DFT results

Compound & System & Theory & Remark & Transition level below conduction band (+1/-1) [eV] \\
\hline
N_O defect in amorphous InGaZnO4 with a low mass density of 4.75 g cm⁻³ & site: O, original neighbors: Ga 1.84 Å, Ga 2.02 Å, In 2.25 Å, Zn 2.35 Å & HSE06 (relaxed in HSE06) & a learned potential made the glass; not checked against measurements, and a related check on crystals missed; the RPA puts such levels lower in energy; one site in one model & 0.95 \\